At the PBE+D3(BJ) level, a sheet of Sb2SeTe2 [R3m] (3 layers) (remark: doubtful) shows an ionization energy of 4.19 eV.